180° domain wall on (100) in tetragonal PbTiO3 containing an O vacancy, a and b fixed to the SrTiO3 lattice, q = +2, defect site (0.5, 0, 0.5) in the paraelectric reference cell, 65 Å² of wall per defect, wall kept planar as it moves by r2SCAN+rVV10 (remark: not checked against measurements; uncorrected for its images' field, which can attract the wall) → activation energy for the domain wall to step through the defect (easier direction) 0.420 eV, barrier to the wall stepping through the defect in the less favourable direction 0.420 eV, ΔE_barrier for the DW to pass the defect, overall, easier direction 0.552 eV, overall DW propagation barrier across the defect site (harder direction) 0.552 eV
reaction TiNBr3* + H* → TiNBr2* + HBr* on the N/Ti-terminated TiN(100) surface by RPBE//rev-vdW-DF2 (remark: freeing the products takes more than this barrier; only an estimate, as no saddle converged; a reactant or product has no intact minimum) → activation barrier with respect to the separately adsorbed reactants 1.28 eV
the reaction Ni(Me-amd)2* → Ni(Me-amd)* + Me-amd* on Al/Ni-terminated NiAl(110) precovered with 4.9 CN per nm², 1.64 nm² cell, Me-amd: N,N'-dimethylacetamidinate by harmonic transition-state theory on optB88-vdW//rev-vdW-DF2 (remark: the same calculation in rev-vdW-DF2 missed its lab check on clean surfaces' barriers; the saddle has no imaginary mode on a rigid slab; the barrier may be too low, as DFT didn't follow the whole path; may be too fast, as any rise to the separated fragments isn't counted) → log10 kb (s⁻¹ per site, unit coverages) at 300 °C -1.7
am-InGaZnO4, Ga atom (bonded to 4 O; 2.69 Å from the defect) at interstitial H (charge -1; as a hydroxyl; nearest metals Zn at 2.6 Å, Ga at 2.7 Å, In at 2.7 Å, Zn at 2.8 Å and Ga at 2.8 Å) by LAK on r2SCAN geometries (remark: such values missed their lab check; a learned potential made the glass; metals trap two of the electrons, and in HSE06 such forms are almost never as stable as charge +1) → NQCC C_Q for Ga-71 -16.4 MHz
the gas-phase reaction WF6 + SiF(OH)(OSiH3)2 → W(OSiF(OSiH3)2)F5 + HF, second reactant: a molecular model of a silanol beside a fluoride; surface modeled: silica by ωB97X-D3(BJ) → ΔS‡ (298 K, 1 bar, singlet path, vs. separated reactants) -202.2 J/(mol K), zero-point energy of the singlet transition state relative to the separated reactants 0.1 kJ mol⁻¹
the reaction CoCp(CO)2(g) + 2 AlH(CH3)2(g) → CoAl(s) + AlCp(g) + 1/2 C2H4(g) + 2 CO(g) + 3 CH4(g) by RPBE//rev-vdW-DF2 (remark: this method missed its lab check, putting depositions too far uphill) → ΔE_elec of reaction -1.33 eV, reaction free energy at 200 °C with each gas at 1 bar -2.90 eV, reaction free energy at 300 °C with each gas at 1 bar -3.24 eV, reaction free energy at 400 °C with each gas at 1 bar -3.57 eV
adsorbed Nb cluster of size n = 5 on W(110), adsorption only, no surface reaction by r2SCAN+rVV10 (remark: this method missed its lab check) → energy of the heaped or upright form less the flat-lying form 1.31 eV
polar o-Hf0.5Zr0.5O2 with 3.12% of the cations replaced by Ca and 1.56% of the O sites left vacant as compensation, (111) epitaxial film, -3% biaxial strain, alloy modeled by one Zr16Hf15CaO63 SQS by PBEsol (remark: not checked against measurements) → lattice parameter a 5.176 Å, cell length b 4.996 Å, cell parameter c 5.036 Å